According to SevenNet-0 (machine-learned potential), SnSrBa2O (P4/mmm, #123) has a bulk modulus of 41 GPa.

According to DFT (r2SCAN), YZn2Al2 (I4/mmm) has a bulk modulus of 89 GPa.

According to SevenNet-0 (machine-learned potential), Ta2RuCu (Cmmm) (remark: doubtful: it relaxed to a cell whose proportions differ from the given one's by over 8%) has a bulk modulus of 199 GPa.

According to DFT-PBEsol, LiZnSH (R-3m) has a bulk modulus of 42 GPa.